Calculated properties

Calculations on a vacancy–Nb defect pair (V$_{\mathrm{O}}$–Nb$_{\mathrm{Zr}}$) in monoclinic zirconia (P2$_{1}$/c, no. 14) (charge 0, spin 1/2, on the O site with 4 Zr at a mean 2.21 Å, about C1 symmetry, nucleus: Nb with 6 O at 2.04 to 2.26 Å, part of the defect and with the most spin) with PBEsol on HSE06 geometries (remark: not checked against measurements) yield a quadrupole coupling eQVzz/h of ⁹³Nb of -74.4 MHz.